amorphous SiO2 with 4.1 OH per nm², carrying the product of O-H* + Mo(C6H6)2 → O-Mo(C6H6)(C6H6·H)*, reaction Mo(C6H6)(C6H6·H)* + H2 → MoH(C6H6)* + C6H6·H2, 1.45 nm² cell, gas at 10 Pa | transition-state theory on HSE06-D3(BJ)//r2SCAN+rVV10 (remark: not checked against measurements; a lower path may exist; one patch of a glass that a learned potential made; the precursor's own reaction is doubtful; the saddle covers only part of the step; the slab has a lower form) | log10(k/s⁻¹) from the adsorbed state at 250 °C: 2.5